First-principles data

When the reaction O-H* + LaCp3 → O-La(C5H5)2* + CpH (LaCp3 = tris(cyclopentadienyl)lanthanum) on amorphous HfO2 with 6.7 OH per nm² (1.19 nm² cell, gas at 10 Pa) is calculated with transition-state theory on HSE06-D3(BJ)//r2SCAN+rVV10 (remark: not checked against measurements; one patch of a glass that a learned potential made), the Arrhenius activation energy for product desorption into the gas phase at 250 °C is 0.42 eV and the log10 of the desorption rate constant of the gaseous product in s⁻¹ at 250 °C is 12.3.